Calculated properties

r2SCAN+rVV10 run on Mo(110) with 3.6 Cl/nm² on the terrace, etch step *MoCl2 + *Cl → MoCl3(g) (the Mo is an adatom, and takes Cl from the terrace), A = 1.12 nm² per surface cell (remark: not checked against measurements; other bonds change too; the open-shell product is less sure) finished: net reaction energy after product desorption = 6.09 eV, E_des of the gaseous product = 5.00 eV, negative of the adsorption energy of the gaseous product in its most stable adsorbed form found = 5.17 eV
rev-vdW-DF2 run on elementary step CH₂CHCHCH₂* + * → CH₂CHCCH₂* + H* on Rh(111) (remark: not checked against measurements) finished: ΔE_rxn (species adsorbed separately) = -0.04 eV
rev-vdW-DF2 run on c-[CCH₂CH₂CHCCHCH₂CH]* + O* → c-[CCCH₂CH₂CCHCH₂CH]* + OH* on Ir(111) (remark: not checked against measurements) finished: ΔE_rxn (species adsorbed separately) = -0.04 eV
rev-vdW-DF2 run on AlHI₂(ads) → AlI₂(ads) + H(ads) on IrAl(110) with mixed Al/Ir termination (remark: this method puts whole depositions too far uphill; a bond is so stretched that an adsorbate may be little more than its pieces) finished: ΔE_rxn (species adsorbed separately) = -0.10 eV